Calculated properties

CaY4GaS4 (space group I4/m), (001) face | r²SCAN | electron work function 2.95 eV
Hf4TaN4H (space group I4/m), (101) face | GGA-PBEsol | electron work function 3.44 eV
Ni2Ga3 (space group P-3m1), (02-21) face, non-spin-polarized | r²SCAN | electron work function 4.37 eV
body-centered cubic gold, (321) face | r²SCAN | electron work function 5.11 eV [experiment: Au (Fm-3m): work function 5.3 eV]
Rh2TiSn (space group Fm-3m), (211) surface | r²SCAN | electron work function 4.18 eV
SrLa6ThZr6N14 (space group R-3), (10-11) face | r²SCAN | electron work function 2.34 eV
CoPd (space group R-3m), (0001) face | r²SCAN | electron work function 4.86 eV
Co3Ir2Zn2Ga4 (space group P-3m1), (11-20) face, non-spin-polarized | GGA-PBEsol | electron work function 4.86 eV
B2 MgRh, (210) face | r²SCAN+rVV10 | electron work function 4.00 eV
IrPtCu2Be4 (space group I4/mmm), (001) face | r²SCAN | electron work function 4.62 eV
Zr13Nb6C18O2 (space group R-3m), (0001) face | r²SCAN | electron work function 5.13 eV
LuReC2 (space group P63/mmc), (10-10) face | r²SCAN | electron work function 3.96 eV
Y2Hf4Ga3N3 (space group Cmcm), (110) face | r²SCAN | electron work function 3.21 eV
PdAl3 (space group Cmcm), (110) face | r²SCAN | electron work function 4.16 eV
cobalt monoboride (space group Pnma), (210) face, non-spin-polarized | r²SCAN | electron work function 5.33 eV
La2InGe2 (space group P4/mbm), (100) face | r²SCAN | electron work function 3.55 eV